DFT results

formula; functional; remark; result
Fd-3m ZrW2(111) on C2/c Ta2O5(100); r2SCAN+rVV10 with HSE06 band edges; this method failed a lab check: a barrier's change between two metals on one substrate; "electron Schottky barrier 0.17 eV; hole Schottky barrier 4.51 eV"
interface between Ta5Si3 and AlN (000-1); r2SCAN; -; γ_int 2.82 J/m2
Sc5Ge3 (0001) [P63/mcm] deposited on SrWO4 (112) [I41/a]; r2SCAN+rVV10; this method failed a lab check: work of separation; ideal work of separation (W_sep) 1.67 J/m2
Ti2AlC (0001) [P63/mmc] deposited on Cu2GeSe3 (010) [Cc]; r2SCAN+rVV10; this method failed a lab check: work of separation; ideal work of separation (W_sep) 3.45 J/m2
Cu (111) deposited on Pd2Si (11−21); r2SCAN+rVV10; -; "separation work 3.05 J/m2; W_adh (upper limit 2 × metal surface energy) 3.05 J/m2; equilibrium contact angle 50 degrees; interface spacing 1.88 Å"
P63mc CuI(11-20) on F-43m AlSb(110); r2SCAN+rVV10 with HSE06 band edges; -; "VBO (film relative to the substrate) -0.69 eV; CBO (film relative to the substrate) 0.35 eV"
monolayer GaS in contact with HfSiS; r2SCAN+rVV10 with HSE06 band edges; this method failed a lab check: a barrier's change between two contacts, against spectra; "electron Schottky barrier 1.198 eV; hole Schottky barrier 2.077 eV"
interface between TiNi and ZnTe (110); r2SCAN; -; γ_int 0.65 J/m2